MgPb2S3 (space group P-3m1), (11-20) face, 12.0 Å thin film by r2SCAN meta-GGA (remark: doubtful: the cells may differ in a second way, such as a distortion that only some of them made, so their differences needn't come from the stated change) → CBM depth below vacuum 3.28 eV
EuFCl (space group P4/nmm), (100) face, 10.1 Å thin film by HSEsol → CBM depth below vacuum 1.25 eV
Ac2SnAt2, two-dimensional crystal by optB86b-vdW → CBM depth below vacuum 4.12 eV
Mg2SnSiAs4 (space group I-4), (100) surface, 15.0 Å film by r2SCAN meta-GGA → CBM depth below vacuum 3.66 eV
Cd3Hg2S3Se2 (space group C2), (100) face, 4.7 Å thin film by HSEsol → CBM depth below vacuum 3.57 eV
MgPb4Se5 (space group C2/m), (100) face, 12.2 Å thin film by vdW-DF-C09 → CBM depth below vacuum 3.36 eV
K2PbSeTe (space group P2_1/m), (010) face, 11.3 Å thin film by HSE06 hybrid DFT → CBM depth below vacuum 2.40 eV
NaPbIrH6 (space group F-43m), (110) face, 10.4 Å thin film by HSE06 hybrid DFT → CBM depth below vacuum 2.42 eV